formula	space group	system	theory	result
MnCoO₄	Imma	-	PBEsol+DMFT	largest long-lived d-shell local moment in the paramagnetic state 2.918 μB; largest instantaneous d-shell magnetic moment 3.139 μB
fluorite-type platinum dialuminide	-	substitutional Pd on the Al site, substituted fraction x = 1/16	PBEsol+DMFT	largest long-lived d-shell local moment in the paramagnetic state 0.011 μB; largest instantaneous d-shell magnetic moment 0.740 μB
Sc₃CoCu₂	Cmmm	-	PBEsol+DMFT	largest long-lived d-shell local moment in the paramagnetic state 0.223 μB; largest instantaneous d-shell magnetic moment 1.429 μB; quasi-particle mass in units of the bare band mass 1.162
TiCoGa2	Cmcm	-	PBEsol+DMFT	largest long-lived d-shell local moment in the paramagnetic state 0.116 μB; largest instantaneous d-shell magnetic moment 1.623 μB; quasi-particle mass in units of the bare band mass 1.264
Y₂CoZn	Fm3̄m	neutral antisite Zn on the Y sublattice, 32 atoms per supercell	PBEsol+DMFT	largest long-lived d-shell local moment in the paramagnetic state 0.594 μB; largest instantaneous d-shell magnetic moment 1.544 μB
Sr₂V₂O₇ (strontium pyrovanadate)	-	(110) film, around 12 Å in thickness, indices relative to the ordered structure's axes, outermost O exchanged for S	PBEsol+DMFT	largest long-lived d-shell local moment in the paramagnetic state 0.000 μB; largest instantaneous d-shell magnetic moment 1.526 μB
MnAg₇AuCu₂	Cm	-	PBEsol+DMFT	largest long-lived d-shell local moment in the paramagnetic state 3.832 μB; largest instantaneous d-shell magnetic moment 3.909 μB
Zr7CrN8	R-3m	neutral Zr vacancy (site 1 of 4), 48-atom cell	PBEsol+DMFT	largest long-lived d-shell local moment in the paramagnetic state 2.459 μB; largest instantaneous d-shell magnetic moment 2.786 μB
rosiaite-type manganese antimonate(112̄0)	-	film 10.4 angstroms in thickness	PBEsol+DMFT	largest long-lived d-shell local moment in the paramagnetic state 4.869 μB; largest instantaneous d-shell magnetic moment 4.882 μB
TaW₃MoN₅	P3m1	substitutional Cl on the N site (site 1 of 5), substituted fraction x = 1/20	PBEsol+DMFT	largest long-lived d-shell local moment in the paramagnetic state 0.103 μB; largest instantaneous d-shell magnetic moment 1.717 μB
V₂NbMoTe₈	Pmm2	substitutional Hf on the vanadium site (site 1 of 2), substituted fraction x = 1/4	PBEsol+DMFT	largest long-lived d-shell local moment in the paramagnetic state 1.067 μB; largest instantaneous d-shell magnetic moment 2.107 μB
NaFeSe₂O₈	C2/m	substitutional F on the O site (site 3 of 3), substituted fraction x = 1/24	PBEsol+DMFT	largest long-lived d-shell local moment in the paramagnetic state 4.747 μB; largest instantaneous d-shell magnetic moment 4.772 μB